Within HSE06, KCoF$_{4}$ (#36) is found to have a calculated energy band gap of 4.21 eV. vacancy-ordered double perovskite Rb2PtBr6 (Fm-3m) was studied in DD-r2SCANH with spin-orbit coupling, where its calculated energy band gap equals 2.89 eV. Within r2SCAN, RuInGa$_{2}$ (#31) is found to have a calculated energy band gap of 0.52 eV. Within HSE06, Cu4NbS4Cl (C2) is found to have a calculated energy band gap of 2.26 eV.